Computed values

HSE06 ΔSCF on r2SCAN+rVV10 geometries predicts that a C atom (in a molecule with no bond to the surface; bonded to 2 H and 2 C) of intact adsorbed (2,4-dimethylpentadienyl)(ethylcyclopentadienyl)ruthenium on hydroxyl-covered (0001) face of alpha-Al₂O₃ bearing 15.3 bridged OH groups per square nanometre (coverage 0.73 per nm²) (remark: not checked against measurements) has a core-level C 1s binding-energy shift (relative to C bonded to 2 H and 2 C in gaseous Ru(EtCp)(dmpd)) of -0.77 eV.
PBEsol ΔSCF on r2SCAN+rVV10 geometries predicts that a C atom (in a molecule with no bond to the surface; bonded to 2 H and 2 C) of intact adsorbed (3-aminopropyl)triethoxysilane on (101)-oriented α-cristobalite SiO₂ with surface concentrations of 2.4 × 10¹⁴ OSi(CH3)3/cm² and 2.4 × 10¹⁴ OH/cm² (coverage 0.61 per nm²) (remark: not checked against measurements; one of several forms of this termination) has a core-level C 1s binding-energy shift (relative to C bonded to 2 H and 2 C in gaseous APTES) of -0.54 eV.
HSE06 ΔSCF on r2SCAN+rVV10 geometries gives a C atom (in C5HF6O2; bonded to O and 2 C; one of 2 alike) of reacted hexafluoroacetylacetone (enol) (split into C5HF6O2 (on Hf) and H (on O)) on bare (1̄11) surface of monoclinic HfO₂ (coverage 0.76 per nm²) (remark: not checked against measurements; other products may be lower; less sure, as electrons probably drifted into a level that the hole pulls down) a core-level C 1s binding-energy shift (relative to C bonded to O and 2 C in gaseous Hhfac, a mean over 2 such atoms) of -1.36 eV.